First-principles data

RbAgCoBr5 (C2/c); r2SCAN+U+rVV10; n-type DOS effective mass 4.8 mₑ; 300 K effective density of conduction-band states N_C 2.7e+20 cm^-3; energy separation to the next conduction band of the same spin 0.00 eV; m_h* 1.4 mₑ; density-of-states mass m_d* for holes 4.2 mₑ; hole effective density of states (Nv) at 300 K 2.2e+20 cm^-3
Ti2PtCu2AuZn2 (P-4m2); DFT (r2SCAN); lightness (L*) 75; CIELAB a* (+ red, − green) 1; CIELAB b* 8; C* (CIELAB color) 8
Hf3Rh2Al3 (P-62m); DFT (r2SCAN); real permittivity ε′ at 633 nm -2.0; optical dielectric constant (imaginary part, 633 nm) 26
Ni5Ir (Cmmm); DFT (r2SCAN); magnetic moment 0.79 μ_B/atom
C32H28Br2CuN4 (P-1); r2SCAN+rVV10; effective mass of holes at an angle of 2° to [110] 31 mₑ
KRaUO4 (I4mm); r2SCAN+U; absolute value of the spin moment μ_S at the U site (SOC included) 0.81 μ_B
ZrCu3Zn2 (P63/mmc); DFT (r2SCAN); resistivity–mean free path product along the worst axis 17.5 ×10⁻¹⁶ Ω m²
YbPd2Si (Pnma); DFT (r2SCAN); real permittivity ε′ at 633 nm 0.99; optical dielectric constant (imaginary part, 633 nm) 18
Ag3Au2Ga (Pmm2); DFT (r2SCAN); volume 17.3 A^3/atom
Sc8Zr4In (C2/m); DFT (r2SCAN); electronic DOS at the Fermi energy 1.14 per eV per atom
Ti2CrIn (P4/mmm); DFT (r2SCAN); magnetic moment 0.00 μ_B/atom
MoBr2Cl2 (C2/m); r2SCAN+U+rVV10; magnitude of e²qQ/h at the Cl site 20.9 MHz; position of the highest-frequency peak in the chlorine NQR spectrum 11.4 MHz